Computed values

FeZrSi(100) slab [#62] by r2SCAN -> surface energy 2.60 J/m2
Pb3Sc5(11-22) slab [#193] by r2SCAN -> surface energy 1.13 J/m2
Fe12Tc(10-11) slab [#148] by r2SCAN -> surface energy 2.72 J/m2
Mo2O3 [R-3c], (10-17) surface by r2SCAN -> surface energy 2.44 J/m2
SrSiN2(100) slab [#14] by r2SCAN -> surface energy 0.67 J/m2
Sc8Ag7Ba16LiO32(001) slab [#139] by r2SCAN (remark: may be polar) -> surface energy 1.06 J/m2
HfTi4N4 [C2/m], (101) surface by r2SCAN -> surface energy 1.66 J/m2
AlZn8Si7Sb16(102) slab [#82] by r2SCAN -> surface energy 0.66 J/m2
Zr3O(11-21) slab [#182] by r2SCAN -> surface energy 1.77 J/m2
Au2Mg3Sc(001) slab [#26] by r2SCAN -> surface energy 1.06 J/m2
Zn2GeSe4(103) slab [#82] by r2SCAN (remark: may be polar) -> surface energy 0.52 J/m2
Sc4As3(211) slab [#220] by r2SCAN -> surface energy 1.21 J/m2
Ta5Si3N(21-31) slab [#193] by PBEsol -> surface energy 2.53 J/m2
Hf3S(023) slab [#63] by r2SCAN -> surface energy 1.77 J/m2
Rh7InBa8F40(10-1) slab [#2] by r2SCAN (remark: perhaps lowered by a distortion) -> surface energy 0.85 J/m2
PdK2S2(001) slab [#71] by r2SCAN -> surface energy 0.44 J/m2